Simulation summary

Ge [Fd-3m], in uniaxial strain normal to (111), lateral lattice held by DFT-r2SCAN → distance between the Ge-Ge neighbours that the load stretches most (at 15% tensile strain) 2.790 Å, distance between the Ge-Ge neighbours that the load stretches most (at 18% tensile strain) 2.885 Å, distance between the Ge-Ge neighbours that the load stretches most (at 19.5% tensile strain) 2.934 Å, distance between the Ge-Ge neighbours that the load stretches most (at 21% tensile strain) 3.017 Å